Simulation summary

Formula; Space group; Method; abs. cross section per particle volume (small sphere in water, 400–700 nm) [μm²/μm³]; abs. cross section per particle volume (small sphere in water, 700–1350 nm) [μm²/μm³]
Nb5SnB2; I4/mcm; DFT (r2SCAN); 12; 4.2